Simulation summary

## monoclinic Co$_{2}$Ge$_{3}$O$_{8}$ (C2/m, no. 12)
r2SCAN+rVV10 results
hole mass (harmonic mean over directions): 3.471 m_e
largest spin moment on one atom: 2.599 μB

## trigonal BrHIY (P$\bar{3}$m1, no. 164)
r2SCAN+rVV10 results
remark: doubtful: differences from other cells or methods may come from unequal k-meshes, smearings or other settings
hole mass (harmonic mean over directions): 1.050 m_e

## Sc2GaAlAs4 (Amm2)
LAK results
hole mass (harmonic mean over directions): 0.837 m_e

## tetragonal As$_{2}$Ga$_{4}$PSb (I$\bar{4}$, no. 82)
HSE06 results
hole mass (harmonic mean over directions): 0.143 m_e

## MgCd3Zn2S6 (P31m)
EV93 results
hole mass (harmonic mean over directions): 0.605 m_e

## WTe2 (P-6m2), sheet, 1 layer
r²SCAN results
hole mass (harmonic mean over directions): 0.391 m_e

## rhombohedral Br$_{6}$LiNaPb$_{2}$ (R3, no. 146)
r²SCAN results
hole mass (harmonic mean over directions): 1.174 m_e

## monoclinic RbSc$_{5}$Se$_{6}$Te$_{2}$ (Cm, no. 8)
SOGGA results
hole mass (harmonic mean over directions): 0.271 m_e